Task: estimate the MACE-MPA-0 (machine-learned potential) result for CuS in P42/mmc, No. 131 (uniaxial [110] strain of -0.5%).
Answer: strain energy Es 0.027 meV per atom and uniaxial tensile stress (negative in compression) -0.101 GPa

Q: What does DFT-PBEsol give for Ti2PbBaO6 in Amm2, No. 38 (uniaxial [001] strain of -0.8%)?
A: The atomic volume is 12.5 Å^3/atom.

Q: What does DFT (LDA) give for ZrHfO4 in P21/m, No. 11 (uniaxial [100] strain of +0.5%)?
A: The electron effective mass m* is 0.82 mₑ.

Task: estimate the DFT-PBEsol result for ZnLiB2 in P-6m2, No. 187.
Answer: average DOS within approximately ±0.2 eV of the Fermi level 0.156 states/eV per atom and average Fermi velocity 10.32 10⁵ m/s

Q: What does PET-OMAD-S (machine-learned potential) give for HfZrTi2N4 in R3m?
A: The E_form is -1.93 eV/atom.

Q: What does HSE06@PBE give for NbTaY2O8 in P2, No. 3?
A: The calculated smallest direct gap is 5.830 eV.

Task: estimate the DFT-PBEsol result for CuPt2 in I4/mcm, No. 140.
Answer: atomic volume 14.1 Å^3/atom

Task: estimate the PET-OMat-S (machine-learned potential) result for Pt3N in P6322, No. 182.
Answer: atomic volume 14.0 Å^3/atom

Q: What does DFT-r2SCAN give for TiZrHfN3 in P3m1, No. 156 (+1.6% biaxial strain in (0001), no Poisson relaxation)?
A: The nearest-neighbor distance averaged over all atoms is 2.239 angstrom, the shortest N–neighbor distance in the first coordination shell is 2.184 angstrom and the longest N bond length in the first coordination shell is 2.329 angstrom.

Q: What does DFT-PBE give for HgNiLaSi in Cmmm, No. 65 ((001)-plane biaxial strain: +1%)?
A: The average DOS within approximately ±0.2 eV of the Fermi level is 0.693 states/eV per atom, the strain energy Es is 1.906 meV per atom and the mean in-plane stress (negative in compression) is 1.408 GPa.

Task: estimate the DFT (LDA) result for AlNO4 in P3221, No. 154.
Answer: calculated smallest direct gap 5.381 eV

Q: What does DFT-r2SCAN give for AgIr in Cmmm, No. 65 (same cell size and shape as IrCu)?
A: The nearest-neighbor distance averaged over all atoms is 2.573 angstrom and the average Ag-site bond length (10 nearest neighbors) is 2.623 angstrom.

Task: estimate the PBE0 result for LuYCl6 in C2, No. 5 (+1% uniaxial deformation along [100], cell otherwise fixed).
Answer: calculated band gap Eg 6.84 eV

Q: What does DFT-PBE give for Cd3Pb3STe5 in Pmmm, No. 47?
A: The atomic volume is 30.9 Å^3/atom.

Task: estimate the DFT-PBE result for a two-dimensional crystal of InBi2SbTe6.
Answer: reciprocal of the direction-averaged inverse hole effective mass 0.564 mₑ

Q: What does DFT-r2SCAN give for RuTiSr2O6 in P4/mmm, No. 123 (same cell size and shape as Ba2TiRuO6)?
A: The net magnetic moment μ is 0.20 Bohr magnetons per atom.